Calculations on cleavage through a sheet of Mo on Al sites in the (111) plane of Al in Fm-3m (3.63 Mo per nm² or 1 per 4 primitive cells of the plane, neutral cell, cut between atomic planes 2.30 Å apart, with Mo in the crystal before cleaving) with r2SCAN (remark: estimated from the stress that remains) yield an expansion normal to the sheet of -0.04 Å.